rev-vdW-DF2 gives a vacancy of S beside a vacancy of S across the layer in free-standing monolayer GeS (puckered) a most stable charge with Fermi level in mid gap of 0.00 e.
rev-vdW-DF2 predicts that an adatom of Cs on free-standing monolayer 2H-WS2 (remark: a further charge may be stable) has a most stable charge with Fermi level in mid gap of 1 e.